{"formula": "corundum-type V2O3", "sg": "R-3c", "case": "(11-20) surface, 7.2 Å film", "xc": "DFT-r2SCAN", "remark": "doubtful: the cells may be in different spin or electronic states, so their differences needn't come from the stated change", "near-Fermi-level density of states (DOS, window half-width ≈ 0.2 eV) [states/eV per atom]": 0.331, "spin polarisation near the Fermi level [%]": 61.82, "largest local spin magnetic moment μ_spin [μ_B]": 1.644}
{"formula": "Br6 Mn1 Sn1 Tl2", "sg": "R3̄", "xc": "DFT-PBEsol", "remark": "doubtful", "electron effective mass m* [mₑ]": 0.86}
{"formula": "Ti3V2CN4", "sg": "I4mm", "case": "neutral N vacancy (site 2 of 4), 50-atom cell", "xc": "DFT-r2SCAN", "near-Fermi-level density of states (DOS, window half-width ≈ 0.4 eV) [states/eV per atom]": 0.460}
{"formula": "As2 Hg1", "sg": "P3̄m1", "xc": "DFT-HSE06", "remark": "doubtful: it includes the strain energy of another functional's geometry", "formation energy from the elements [eV atom⁻¹]": 0.08}
{"formula": "Ba1 Be1 H1 P1(112̄0) surface", "sg": "P3m1", "case": "13.9-Å-thick slab", "xc": "DFT-r2SCAN", "electron affinity χ [eV]": 2.05}
{"formula": "theta-Al2O3", "sg": "C2/m", "case": "Ge substituting for Al (6-fold site), 1 in 12", "xc": "B3LYP", "calculated maximum gap around the Fermi energy [eV]": 3.288, "calculated gap between the highest occupied and lowest unoccupied levels [eV]": 1.651, "total spin magnetic moment of the cell [μ_B]": 1, "largest local spin magnetic moment μ_spin [μ_B]": 0.384, "experiment": "undoped Al2O3 (θ, C2/m): band gap = 7.4 eV"}
{"formula": "rutile VO2", "sg": "P42/mnm", "case": "(100) surface, 9.1 Å film", "xc": "PET-OMat-S (machine-learned potential)", "surface energy [J m⁻²]": 1.03}
{"formula": "Ba4 Cd4 Pd1 Rh7", "sg": "Cm", "xc": "DFT-r2SCAN", "density ρ [g/cm^3]": 7.394, "average nearest-neighbour interatomic distance [angstrom]": 2.734, "lattice parameter a [angstrom]": 11.74, "b-axis lattice constant [angstrom]": 9.265, "unit cell dimension c [angstrom]": 9.552, "conventional unit cell angle β [deg]": 127.9}